Calculated properties

r2SCAN+rVV10 gives the reaction PhPO3H2 → C6H6O3P* + H* (by O-H scission, opening one of the surface's Si-O bonds; PhPO3H2 = phenylphosphonic acid) on a-SiO2 with a surface OH coverage of 4.1 per nm² (1.45 nm² periodic slab model) (remark: one patch of a glass that a learned potential made; the slab has a lower form) a dTS(H–O) of the bond formed in the reaction of 1.16 angstrom, a dTS(O–Si) of the bond formed in the reaction of 1.77 angstrom, a dTS(O–H) of the bond cleaved in the reaction of 1.26 angstrom, a dTS(O–Si) of the bond cleaved in the reaction of 1.85 angstrom and a minimum possible magnitude of the transition state's imaginary frequency of 228 cm-1.
r2SCAN+rVV10 gives the reaction BuSH → SBu* + H* (by S-H scission; BuSH = butanethiol) on Cu2O(100) with 5.6 bridging OH per nm² (a model of copper's native oxide) (1.43 nm² cell) a dTS(H–O) of the bond formed in the reaction of 1.60 angstrom, a dTS(S–Cu) of the bond formed in the reaction of 2.20 angstrom, a dTS(S–H) of the bond cleaved in the reaction of 1.43 angstrom and a minimum possible magnitude of the transition state's imaginary frequency of 274 cm-1.